{"compound": "CH2C(CH2)N adsorbed on Al/Cu-terminated η2-CuAl(001) (axes b < c < a)", "method": "optB88-vdW//rev-vdW-DF2", "remark": "the same calculation in rev-vdW-DF2 missed its lab check", "formation energy w.r.t. CH4(g) + NH3(g) + H2(g) [eV]": 1.94}
{"compound": "Cl-for-O substitution in amorphous Ga-Zn oxide with 1 Ga to every 1 Zn", "system": "mean over sites, EF = E_CBM, vs. ½Cl2 and ½O2", "method": "DFT (r2SCAN)", "remark": "a learned potential made the glass; not checked against measurements; some of its traps are shallow in r2SCAN, and may ionise in a larger cell", "ΔEf (charge -1) [eV]": 2.65}
{"compound": "molecular O2 interstitial defect in amorphous GaZnO (Ga/Zn = 2/1)", "system": "at a void-edge site hosting molecular O2 (S = 1) at q = 0, neither O coordinated to a metal, EF = EC, O2 gas reference", "method": "hybrid DFT (HSE06)", "remark": "a learned potential made the glass; not checked against measurements, and a related check on crystals missed; without dispersion; one site in one model", "ΔEf (charge 0) [eV]": 0.46, "ΔEf (charge -1) [eV]": 0.06, "ΔEf (charge -2) [eV]": -0.85}
{"compound": "a Ga vacancy near the interface of pseudomorphic Al0.5Ga0.5N on GaN(0001)", "system": "3.6 Å into the GaN from interface 1, the Ga face, (0001), of GaN against Al0.5Ga0.5N, at a site bonded to 4 N, Fermi level at the VBM of GaN, against α-Ga", "method": "HISS", "remark": "one site in one model; the defect moves or rebonds away from this site; includes a wider rearrangement of the stack; a hybrid's energy for a metal is a doubtful reference; not checked against measurements", "ΔEf, charge state +4 [eV]": 4.41}